Calculated properties

bare, unpassivated (100) TiN, surface Ti atom (bonded to 5 N, and to N of the adsorbate; 0.1 Å below the adsorbate-free surface's top heavy atom; one of 2 alike) beside the adsorbed product of the step Zr(NEtMe)4 → Zr(NEtMe)3* + NEtMe*, adsorbate coverage of 0.86 per nm²
functional: r2SCAN+rVV10
remark: the product may have lower forms
shortest bond length Ti-N: 2.05 Å
longest bond length Ti-N: 2.20 Å
bond length Ti-N (to the adsorbate): 2.34 Å